amorphous Ga₂O₃, Ga atom (bonded to 4 O at 1.84 to 1.86 Å) (the higher in coupling of 2 such), defect-free, quenched sample 7 by LAK on r²SCAN geometries (remark: such values missed their lab check; a learned potential made the glass) => C_Q (e²qQ/h) of ⁷¹Ga 11.2 MHz
amorphous GaZnO_x (Ga/Zn = 2/1), Ga atom (bonded to 4 O at 1.81 to 1.95 Å), defect-free, quenched sample 6 by r²SCAN with semicore states (remark: such values missed their lab check; a learned potential made the glass) => C_Q (e²qQ/h) of ⁷¹Ga 24.8 MHz
amorphous Ga-Zn oxide (Ga:Zn = 1:1), Ga atom (bonded to 5 O at 1.85 to 1.99 Å), defect-free, quenched sample 3 by r²SCAN with semicore states (remark: such values missed their lab check; a learned potential made the glass) => C_Q (e²qQ/h) of ⁷¹Ga -8.5 MHz
amorphous GaZnO_x (Ga/Zn = 5/1), Ga atom (bonded to 4 O; 3.44 Å from the defect) at interstitial H (charge -1; as a hydroxyl; nearest metals Ga at 2.4 Å, Ga at 2.6 Å, Zn at 2.7 Å, Ga at 3.0 Å and Ga at 3.2 Å) by LAK on r²SCAN geometries (remark: such values missed their lab check; a learned potential made the glass; metals trap two of the electrons; includes a lasting rearrangement of the glass) => C_Q (e²qQ/h) of ⁷¹Ga -18.2 MHz
amorphous InGaO_x (In/Ga = 1/5), Ga atom (bonded to 5 O; 3.71 Å from the defect) at an O vacancy holding two H (charge 0; as two H on metals; the missing O was bonded to 1 In and 2 Ga; nearest metals Ga at 2.0 Å, In at 2.0 Å, Ga at 2.4 Å, Ga at 3.0 Å and Ga at 3.2 Å) by HSE06 on r²SCAN geometries (remark: such values missed their lab check; a learned potential made the glass) => C_Q (e²qQ/h) of ⁷¹Ga -23.5 MHz
amorphous oxide with a metal composition of In:Ga:Zn = 2:3:1, Ga atom (bonded to 5 O; to 4 O without the defect; 2.62 Å from the defect) at interstitial H (charge -1; as a hydroxyl; nearest metals In at 2.6 Å, Ga at 2.6 Å, In at 2.7 Å, Ga at 2.8 Å and In at 2.8 Å) by DFT-r2SCAN (remark: such values missed their lab check; a learned potential made the glass; metals trap two of the electrons, and in HSE06 such forms are almost never as stable as charge +1; includes a lasting rearrangement of the glass) => C_Q (e²qQ/h) of ⁷¹Ga 17.2 MHz, asymmetry parameter of the nuclear quadrupole interaction 0.61
amorphous In-Ga-Zn oxide (In:Ga:Zn = 1:4:1), Ga atom (bonded to 4 O; 3.98 Å from the defect) at an O vacancy holding one H (charge +1; as H on metal; the missing O was bonded to 1 In and 2 Ga; nearest metals Ga at 2.0 Å, In at 2.1 Å, Ga at 2.2 Å, Ga at 3.1 Å and In at 3.6 Å) by DFT-r2SCAN (remark: such values missed their lab check; a learned potential made the glass) => C_Q (e²qQ/h) of ⁷¹Ga -9.5 MHz, asymmetry parameter of the nuclear quadrupole interaction 0.06
amorphous oxide with a metal composition of In:Ga:Zn = 3:2:1, Ga atom (bonded to 6 O at 1.88 to 2.31 Å), defect-free, quenched sample 6 by r²SCAN with semicore states (remark: such values missed their lab check; a learned potential made the glass) => C_Q (e²qQ/h) of ⁷¹Ga -27.2 MHz